When the (001) cubic V₄GaSe₈ surface (t_film = 10.0 Å) is calculated with DFT (r2SCAN) (remark: doubtful: the cells may differ in a second way, such as a distortion that only some of them made, so their differences needn't come from the stated change), the surface energy per unit area is 0.15 J m-2. We ran hybrid DFT (HSE06) on the (010) surface of KAuSe in Cmcm (8.1 Å film) and found that its surface energy per unit area is 0.15 J m-2.